{"compound": "Ba3TmRu2O9", "space_group": "P6_3/mmc", "method": "r²SCAN", "shear modulus μ [GPa]": 62.2, "elastic modulus [GPa]": 162, "lateral contraction ratio ν": 0.30, "density ρ [g/cc]": 7.15, "bulk modulus B [GPa]": 135, "universal elastic anisotropy index": 0.16}
{"compound": "Y2IrPd3Ga4", "space_group": "P-4m2", "method": "r²SCAN", "shear modulus μ [GPa]": 28.7, "elastic modulus [GPa]": 80.0, "lateral contraction ratio ν": 0.40, "density ρ [g/cc]": 8.86, "bulk modulus B [GPa]": 128, "universal elastic anisotropy index": 0.94}
{"compound": "ZrNb5", "space_group": "Cmmm", "method": "r²SCAN", "shear modulus μ [GPa]": 24.9, "elastic modulus [GPa]": 70.9, "lateral contraction ratio ν": 0.42, "density ρ [g/cc]": 8.21, "bulk modulus B [GPa]": 153, "universal elastic anisotropy index": 3.1}
{"compound": "Sr2Pd3CuGe4", "space_group": "P-4m2", "method": "r²SCAN", "shear modulus μ [GPa]": 35.6, "elastic modulus [GPa]": 93.5, "lateral contraction ratio ν": 0.31, "density ρ [g/cc]": 7.20, "bulk modulus B [GPa]": 83.4, "universal elastic anisotropy index": 0.35}